formula; functional; remark; result
melt-quenched amorphous Zr0.5Bi0.25Ti0.25O1.88; r²SCAN+rVV10; a learned potential made the glass; "mean Born effective charge of bismuth 4.34 e; mean Born effective charge of oxygen -2.65 e; mean Born effective charge of titanium 4.90 e; mean Born effective charge of zirconium 5.33 e"
melt-quenched amorphous Hf0.54Si0.27Zr0.19O2; r²SCAN+rVV10; a learned potential made the glass; "mean Born effective charge of hafnium 4.81 e; mean Born effective charge of oxygen -2.24 e; mean Born effective charge of silicon 3.55 e; mean Born effective charge of zirconium 4.90 e"
amorphous P13Sb8S79; r²SCAN+rVV10; a learned potential made the glass; "mean Born effective charge of phosphorus 2.40 e; mean Born effective charge of sulfur -0.71 e; mean Born effective charge of antimony 3.15 e"
melt-quenched amorphous Sn0.79Ge0.16Ga0.05O1.98; r²SCAN+rVV10; a learned potential made the glass; "mean Born effective charge of gallium 3.03 e; mean Born effective charge of germanium 3.66 e; mean Born effective charge of oxygen -2.03 e; mean Born effective charge of tin 4.13 e"
amorphous Zn74Al18Sn8 oxide; r²SCAN+rVV10; a learned potential made the glass; "mean Born effective charge of aluminum 2.65 e; mean Born effective charge of oxygen -1.98 e; mean Born effective charge of tin 3.83 e; mean Born effective charge of zinc 2.07 e"
melt-quenched amorphous silicon-nitrogen-hydrogen (32 at.% Si, 18 at.% N and 50 at.% H, mass density 1.859 g cm⁻³); r²SCAN+rVV10; a learned potential made the glass; "mean Born effective charge of hydrogen -0.43 e; mean Born effective charge of nitrogen -2.42 e; mean Born effective charge of silicon 2.03 e"
melt-quenched amorphous hafnium scandium silicon aluminum oxynitride (Sc/(Hf+Sc+Si+Al) = 0.23, Si/(Hf+Sc+Si+Al) = 0.14, Al/(Hf+Sc+Si+Al) = 0.05, N/(N+O) = 0.5); r²SCAN+rVV10; a learned potential made the glass; "mean Born effective charge of aluminum 3.00 e; mean Born effective charge of hafnium 4.69 e; mean Born effective charge of nitrogen -3.11 e; mean Born effective charge of oxygen -2.58 e; mean Born effective charge of scandium 3.78 e; mean Born effective charge of silicon 3.39 e"
amorphous Si41Ca25B19Al15 oxide; r²SCAN+rVV10; a learned potential made the glass; "mean Born effective charge of aluminum 2.71 e; mean Born effective charge of boron 2.14 e; mean Born effective charge of calcium 2.35 e; mean Born effective charge of oxygen -1.69 e; mean Born effective charge of silicon 3.11 e"
melt-quenched amorphous Ta0.76Si0.24O2.38; r²SCAN+rVV10; a learned potential made the glass; "mean Born effective charge of oxygen -2.30 e; mean Born effective charge of silicon 3.96 e; mean Born effective charge of tantalum 5.99 e"
melt-quenched amorphous Ga0.5Zn0.5O1.25; r²SCAN+rVV10; a learned potential made the glass; "mean Born effective charge of gallium 2.88 e; mean Born effective charge of oxygen -1.99 e; mean Born effective charge of zinc 2.11 e"
melt-quenched amorphous Te0.68Si0.25Sb0.07; r²SCAN+rVV10; a learned potential made the glass; "mean Born effective charge of antimony 2.58 e; mean Born effective charge of silicon 1.85 e; mean Born effective charge of tellurium -0.96 e"
melt-quenched amorphous hafnium scandium oxynitride (Sc/(Hf+Sc) = 0.09, N/(N+O) = 0.07); r²SCAN+rVV10; a learned potential made the glass; "mean Born effective charge of hafnium 4.97 e; mean Born effective charge of nitrogen -3.09 e; mean Born effective charge of oxygen -2.54 e; mean Born effective charge of scandium 3.79 e"
melt-quenched amorphous Si0.6Ba0.4O1.6; r²SCAN+rVV10; a learned potential made the glass; "mean Born effective charge of barium 2.63 e; mean Born effective charge of oxygen -1.82 e; mean Born effective charge of silicon 3.10 e"
melt-quenched amorphous Sn0.72Si0.28O2; r²SCAN+rVV10; a learned potential made the glass; "mean Born effective charge of oxygen -1.90 e; mean Born effective charge of silicon 3.41 e; mean Born effective charge of tin 3.96 e"
melt-quenched amorphous S0.54Sb0.46; r²SCAN+rVV10; a learned potential made the glass; "mean Born effective charge of sulfur -2.19 e; mean Born effective charge of antimony 2.58 e"
amorphous Nb35Ti35Zr30 oxide; r²SCAN+rVV10; a learned potential made the glass; "mean Born effective charge of niobium 6.11 e; mean Born effective charge of oxygen -2.57 e; mean Born effective charge of titanium 5.09 e; mean Born effective charge of zirconium 5.54 e"
melt-quenched amorphous Hf0.61Nb0.39O2.2; r²SCAN+rVV10; a learned potential made the glass; "mean Born effective charge of hafnium 5.18 e; mean Born effective charge of niobium 5.85 e; mean Born effective charge of oxygen -2.48 e"
amorphous Ge31S50Se19; r²SCAN+rVV10; a learned potential made the glass; "mean Born effective charge of germanium 2.49 e; mean Born effective charge of sulfur -1.19 e; mean Born effective charge of selenium -0.86 e"
melt-quenched amorphous Hf0.53Ta0.25Si0.22O2.12; r²SCAN+rVV10; a learned potential made the glass; "mean Born effective charge of hafnium 4.94 e; mean Born effective charge of oxygen -2.25 e; mean Born effective charge of silicon 3.68 e; mean Born effective charge of tantalum 5.44 e"
amorphous Si49H40N11 at 1.806 g/cm³; r²SCAN+rVV10; a learned potential made the glass; "mean Born effective charge of hydrogen -0.41 e; mean Born effective charge of nitrogen -2.55 e; mean Born effective charge of silicon 0.91 e"
amorphous Sn69W16Zn15 oxide; r²SCAN+rVV10; a learned potential made the glass; "mean Born effective charge of oxygen -2.02 e; mean Born effective charge of tin 4.15 e; mean Born effective charge of tungsten 5.37 e; mean Born effective charge of zinc 2.26 e"
amorphous Nb55Ga45 oxide; r²SCAN+rVV10; a learned potential made the glass; "mean Born effective charge of gallium 3.25 e; mean Born effective charge of niobium 5.49 e; mean Born effective charge of oxygen -2.19 e"
melt-quenched amorphous Al0.54Si0.46O1.73; r²SCAN+rVV10; a learned potential made the glass; "mean Born effective charge of aluminum 2.73 e; mean Born effective charge of oxygen -1.70 e; mean Born effective charge of silicon 3.18 e"
melt-quenched amorphous silicon aluminum oxynitride (Al/(Si+Al) = 0.32, N/(N+O) = 0.68); r²SCAN+rVV10; a learned potential made the glass; "mean Born effective charge of aluminum 2.77 e; mean Born effective charge of nitrogen -2.34 e; mean Born effective charge of oxygen -2.00 e; mean Born effective charge of silicon 3.20 e"